OFR2 gives a neutral Se interstitial in ZrSn2Se6 (No. 164) (36-site supercell, all Δμ = 0 relative to the elemental phases) (remark: doubtful: it includes the strain energy of another functional's geometry) an energy of formation of 1.46 eV.
PET-OMat-S (machine-learned potential) gives the Rb2AgNbS4 (100) surface (No. 70) (thickness t = 7.3 Å) a surface formation energy of 0.80 J/m².